First-principles data

Q: What does DFT (r2SCAN) give for a pair made of a vacancy on the oxygen sublattice and hydrogen in an interstitial position (V_O–H_i) in hexagonal La2O3 (charge +1, at a 6-fold site of O, D3d symmetry, atom: the defect's H, with 6 La and 6 O as neighbours) (remark: the H fills the vacancy)?
A: The highest single-atom vibrational wavenumber with all other atoms frozen is 776 cm^-1, the Einstein wavenumber along the intermediate principal axis (all other atoms fixed) is 697 cm^-1 and the lowest vibrational wavenumber from the single-atom partial Hessian (all other atoms frozen) is 692 cm^-1.

Task: estimate the PBEsol ΔSCF on r2SCAN+rVV10 geometries result for a Ga atom (in C2H6GaO3; bonded to O and C, and to 2 O of the surface) of the adsorbed product of the step O-GaMe2* + O3 → O-GaMe(OOOMe)* (earlier: GaMe3 binds at O-H and loses Me as CH4) on (010)-oriented β-Ga2O3 with a hydroxylated surface (terminal OH: 5.8 × 10¹⁴ cm⁻², bridging OH: 5.8 × 10¹⁴ cm⁻²) (adsorption density 0.73 nm⁻²) (remark: not checked against measurements; the product may have lower forms).
Answer: shift in gallium 2p3/2 core-electron binding energy (ΔCEBE) from Ga bonded to 3 C in the free Ga(CH₃)₃ molecule -0.35 eV

Q: What does RPBE//r2SCAN+rVV10 give for the etch step (*NH)Si(CH3)3 + H2O(g) → *NH2 + Si(CH3)3(OH)(g) (H2O breaking the last Si-N back bond) on (101) surface of α-cristobalite SiO2 with a single-silanol density of 4.9 nm⁻² (1.63 nm² surface cell) (remark: not checked against measurements)?
A: The adsorption energy of the pre-reaction complex (negative if exothermic) is -0.22 eV, the energy of the separated products relative to the separated reactants is -0.39 eV, the reaction energy ΔE at the most favourable site found (isolated reactants to isolated products) is -0.49 eV and the ΔE (separated reactants → adsorbed products) is -0.35 eV.

Q: What does DFT (r2SCAN) give for a zirconium atom occupying an aluminum lattice site (Zr_Al) in cubic ordered Ga0.75Al0.25P in P-43m, no. 215 (chemically ordered alloy)?
A: The Bader charge on Zr for defect charge state q = +1 is 1.89 e, the Bader charge on Zr for defect charge state q = 0 is 1.70 e and the Bader charge on Zr for defect charge state q = -1 is 1.52 e.

Q: What does PBEsol on r2SCAN geometries give for beryllium diffusion by exchange with a vacancy in cubic Pt-Al compound PtAl2 in Fm-3m, no. 225 (on the Al sublattice, in a pair with one Al vacancy) (remark: not checked against measurements)?
A: The solute–vacancy binding energy (positive = attractive) is 0.00 eV.

Q: What does PBEsol ΔSCF on r2SCAN+rVV10 geometries give for a Cl atom (bonded to Al) of intact adsorbed AlCl3 on a-HfO2 with F coverage of 6.7 nm⁻² (adsorption density 0.84 nm⁻²) (remark: its lab check passed, but had no case like this; one small patch, and a learned potential made the glass; the surface is metastable, as it has a lower form)?
A: The EB(Cl 2p3/2) (adsorbate-free surface E_vac = 0, calibrated to one experimental line) is 205.56 eV.

Q: What does DFT (r2SCAN) give for an O atom (bonded to 1 In and 3 Zn; 3.55 Å from the defect) at an O vacancy holding one H (charge +1; as H on metal; the missing O was bonded to 2 In and 1 Zn; nearest metals Zn at 2.0 Å, In at 2.1 Å, In at 2.5 Å, Zn at 2.8 Å and Zn at 3.2 Å) in amorphous ternary oxide containing indium and zinc in a mole ratio of 1 to 5 (remark: such values missed their lab check; a learned potential made the glass)?
A: The ¹⁷O NMR quadrupolar coupling parameter C_Q is 1.13 MHz and the electric field gradient asymmetry parameter is 0.57.

Q: What does RPBE on r2SCAN geometries give for platinum diffusion by exchange with a vacancy in cubic zirconium carbide ZrC in Fm-3m, no. 225 (on the C sublattice, in a pair with one C vacancy) (remark: not checked against measurements)?
A: The solute–vacancy binding energy (positive = attractive) is 0.23 eV.

Task: estimate the LDA on r2SCAN+rVV10 geometries result for an M-phase (P21/c) Hf0.5Zr0.5O2 (001) film with 6 layers of metal ions and vacuum on both sides (Hf/Zr alternating planes, 2×1 cell, bare surfaces, 2 Ga_Hf and 1 V_O per 53 Å² cell, dopants in the surface cation layer of the face whose vacuum level was lower before doping) (remark: not checked against measurements).
Answer: ΔE_sol per Ga, β-Ga2O3 → m-HfO2 -0.198 eV per Ga and dopant-induced change in the vacuum energy difference across the slab (surface with higher E_vac before doping minus the opposite surface) -0.46 eV

Task: estimate the r2SCAN+rVV10//rev-vdW-DF2 result for H* on O-precovered, Al/Rh-terminated RhAl(110) (8.9 O/nm²) (surface cell area 1.01 nm²) (remark: the same calculation in rev-vdW-DF2 missed its lab check on clean surfaces; the surface itself rearranges; may include a further rebuilding of the surface).
Answer: E_form (ref. H2(g)) -0.41 eV and weakening of adsorption relative to the clean surface (positive if weaker) 0.20 eV

Task: estimate the harmonic transition-state theory on RPBE//rev-vdW-DF2 result for CH3OH* → CH3O* + H* on Ru(0001) already carrying 11.8 × 10¹⁴ F adatoms/cm² (surface cell area 1.02 nm²) (remark: the barrier may be too high, as the path starts above the reactants' lowest state).
Answer: log10 k_fwd (s⁻¹) at 200 °C -6.3, log10 k_fwd (s⁻¹) at 300 °C -2.8, log10 k_fwd (s⁻¹) at 400 °C -0.3, log10 of the reverse rate constant in s⁻¹ at 300 °C, per site at unit coverages 7.1 and log10 of the reactive sticking coefficient at 300 °C, neglecting site blocking by the layer -15.7

Q: What does HSE06 on r2SCAN geometries give for an In atom (bonded to 6 O at 2.11 to 2.63 Å) in amorphous ternary oxide containing indium and zinc in a mole ratio of 1 to 2 (defect-free quenched configuration #3) (remark: such values missed their lab check, which had only other elements; a learned potential made the glass)?
A: The ¹¹⁵In quadrupole coupling C_Q (eQV_zz/h) is 222 MHz.

Task: estimate the harmonic transition-state theory on optB88-vdW//rev-vdW-DF2 result for the dissociation of adsorbed RuCl4 into adsorbed RuCl3 and Cl on the H-covered, Al-terminated RuAl(100) surface (16.7 H nm⁻²) (1.07 nm² cell) (remark: the same calculation in rev-vdW-DF2 missed its lab check on clean surfaces' barriers; the layer rearranges into a higher form than its reference, and a lower one may exist; it may split as it lands; may be too fast, as any rise to the separated fragments isn't counted).
Answer: log10 k_fwd (s⁻¹) at 200 °C 5.7, log10 k_fwd (s⁻¹) at 300 °C 7.0 and log10 k_fwd (s⁻¹) at 400 °C 7.9

Q: What does ωB97M-V//r2SCAN+rVV10 give for the reaction O-InMe2* + O3 → O-InMe(OOOMe)* (oxidant's insertion; following O-H* + InMe3 → O-InMe2* + CH4; the grafted In is bonded to one O and one OH of the surface) on hydroxylated bixbyite In2O3(111) (3.4 bridging OH nm⁻²) (1.78 nm² surface cell) (remark: not checked against measurements; a barrierless path may exist; one determinant describes ozone poorly; the saddle may be that of another motion)?
A: The apparent activation energy (TS relative to the separated reactants) is -0.61 eV and the reverse barrier height with respect to an intermediate is 2.67 eV.

Q: What does PW6B95-D3(BJ)//ωB97X-D3(BJ) give for the gas-phase reaction BH2Br + H2 → BH3 + HBr?
A: The H(products) − H(reactants) at 298 K is 81.2 kJ/mol.

Q: What does HSE06 ΔSCF give for a Si atom (bonded to 1 B at 2.04 Å and 3 Si at 2.35 to 2.37 Å; bonded to the added B; 1.8 Å into the Si from the interface) at a Si dangling bond (backed by two Si and one O) with B in place of the Si (charge 0; 1.1 Å into the Si from the interface) in a stack of HfO2 on Si(001) (remark: atoms' shifts narrowly missed their lab check; one small model of the interface; the frozen core made Si's shifts 12% too large in test molecules)?
A: The ΔEB(Si 2p) referenced to the mean EB inside the Si without the defect is -0.45 eV.

Q: What does binary-encounter-Bethe (BEB) theory on G0W0 levels//ωB97X-D3(BJ) give for gaseous SnMe2I2 (name: diiododimethyltin) (remark: not checked against measurements)?
A: The total cross section for ionization by electron impact at 10 eV is 0.273 Å², the total cross section for ionization by electron impact at 12 eV is 2.32 Å², the total cross section for ionization by electron impact at 15 eV is 5.85 Å², the total cross section for ionization by electron impact at 20 eV is 11.3 Å², the total cross section for ionization by electron impact at 30 eV is 17.8 Å² and the total cross section for ionization by electron impact at 50 eV is 21.5 Å².

Q: What does HSE06 on r2SCAN geometries give for an In atom (bonded to 4 O; 2.97 Å from the defect) at an O vacancy (charge +2; the missing O was bonded to 4 In; nearest metals In at 2.3 Å, In at 2.4 Å, In at 2.5 Å, In at 2.8 Å and In at 3.0 Å) in amorphous In-Ga oxide (In:Ga = 2:1) (remark: such values missed their lab check, which had only other elements; a learned potential made the glass)?
A: The ¹¹⁵In quadrupole coupling C_Q (eQV_zz/h) is 263 MHz.

Q: What does LAK on r2SCAN geometries give for an O atom (bonded to 4 In; 2.75 Å from the defect) at interstitial H (charge -1; as a hydroxyl; nearest metals In at 2.4 Å, Zn at 2.5 Å, In at 2.7 Å, In at 2.9 Å and In at 2.9 Å) in amorphous ternary oxide containing indium and zinc in a mole ratio of 5 to 1 (remark: such values missed their lab check; a learned potential made the glass; it may ionize in a larger cell; metals trap two of the electrons, and in HSE06 such forms are almost never as stable as charge +1)?
A: The ¹⁷O NMR quadrupolar coupling parameter C_Q is -1.37 MHz.

Task: estimate the DFT (r2SCAN) result for an ordered alloy with F on 1 of 8 N sites in TiN in Fm-3m (neutral Ti8N7F cell of symmetry Fm-3m, in tension along [100], other stresses relaxed).
Answer: E_strain at tensile strain ε = 15% 171.9 meV/atom and E_strain at tensile strain ε = 17.5% 209.3 meV/atom

Q: What does B3LYP-D4/C-PCM with no outer waters give for TeO(C6H5O7)(OH)3²⁻ (aq) (octahedral, singlet, ligand bound by 1 alcohol O and 1 carboxyl O, protonated at carboxyl O; ligand, in any protonation state: citrate)?
A: The highest vibrational wavenumber in the harmonic approximation is 3731 cm^-1.

Task: estimate the DFT (r2SCAN) result for C on N's site next to Hf on Al's site in wurtzite AlN in P63mc (charge 0, C3v symmetry, atom: the defect's C, with 3 Al and 1 Hf as neighbours).
Answer: highest single-atom vibrational wavenumber with all other atoms frozen 772 cm^-1, Einstein wavenumber along the intermediate principal axis (all other atoms fixed) 733 cm^-1 and lowest vibrational wavenumber from the single-atom partial Hessian (all other atoms frozen) 731 cm^-1

Task: estimate the r2SCAN molecular dynamics result for the recoil ejection of Cl from the surface of initially bare Mo(100), then modified (added Cl: 10.1 per nm²) (kick along the outward normal to the Cl atom, which has 2 Cl-Mo bonds to the surface and is outermost, 0.79 nm² cell at 0 K) (remark: this method missed its lab check on differences between elements' cohesive energies; the fragment may still share charge with the slab where its flight was stopped).
Answer: min. recoil energy required for ejection 3.79 eV and threshold recoil energy normalized to the frozen-atom removal energy 0.98

Task: estimate the ωB97M-V/C-PCM//B3LYP-D4 result for H2O + AlCl2(PH2)(H2O) → PH3 + AlCl2(OH)(H2O) (in water) (undissociated species, c = 1 mol/L, pure H2O as implicit solvent only) (remark: checked against only a few measurements).
Answer: reaction free energy at 25 °C -94.2 kJ/mol